Simulation summary

* ScCuGeTe3 (Cmcm, No. 63): r²SCAN+rVV10 quadrupole coupling size (Sc) 6.85 MHz, highest NQR line (Sc) 1.37 MHz, field gradient Vzz (Ge) -1.68 ×10²¹ V/m², field gradient's asymmetry (Ge) 0.91, quadrupole coupling size (Ge) 7.97 MHz, highest NQR line (Ge) 1.23 MHz
* In2Zn2MgSr (P-3m1, No. 164): DFT (r2SCAN) mean Bader basin volume (Sr) 21.0 Å³, mean Bader basin volume (Mg) 7.4 Å³, mean Bader basin volume (Zn) 24.3 Å³, mean Bader basin volume (In) 32.5 Å³
* C12H13N7O3 (P-1): r²SCAN+rVV10 electrons per atom (filled shells, C 2p) 2.5, band centre from the valence band top (filled shells, C 2p) -5.80 eV, electrons per atom (filled shells, H 1s) 0.6, band centre from the valence band top (filled shells, H 1s) -6.26 eV, electrons per atom (filled shells, O 2p) 4.7, band centre from the valence band top (filled shells, O 2p) -3.32 eV
* CePb2CsCl8 (P2/m, No. 10): r²SCAN+U sizes of spin moments (with spin-orbit coupling, Ce) 0.98 μB, net spin moment (with spin-orbit coupling) 0.99 μB per formula unit
* MgCaGe2O6 (C2/c, No. 15): DFT (r2SCAN) quadrupole coupling size (Mg) 0.788 MHz, highest NQR line (Mg) 0.220 MHz, field gradient Vzz (Ge) -11.8 ×10²¹ V/m², field gradient's asymmetry (Ge) 0.58, quadrupole coupling size (Ge) 56.0 MHz, highest NQR line (Ge) 9.08 MHz
* MnPd2Pt9 (P4/mmm): DFT (r2SCAN) mean Bader basin volume (Mn) 9.4 Å³, mean Bader basin volume (Pd) 13.5 Å³, mean Bader basin volume (Pt) 16.1 Å³
* RuLa4Ca (P21/m, No. 11): DFT (r2SCAN) nearest neighbours (La–Ru) 2.72 Å, nearest neighbours (Ca–La) 3.61 Å
* Cs2O2 (Immm, No. 71): hybrid DFT (HSE06) calculated least direct gap 3.28 eV, calculated band gap with spin-orbit coupling 3.22 eV
* Ba2Ir2Zn3Ga (Cm): DFT (r2SCAN) volume 23.0 Å³ per atom
* Co4Rh (I4/m): DFT (r2SCAN) states at the Fermi level 0.75 per eV per atom
* Pt3RhNi2 (Cmmm, No. 65): DFT (r2SCAN) resistivity times mean free path along worst axis 8.06 ×10⁻¹⁶ Ω m², spin polarisation of current 13 %
* Cu2TeBr6 (R-3, No. 148): r²SCAN+rVV10 shear modulus 9.2 GPa, Young's modulus 23.9 GPa, Poisson ratio 0.30, density 4.89 g/cm³, hydrostatic bulk modulus 18.5 GPa, universal anisotropy index 1.1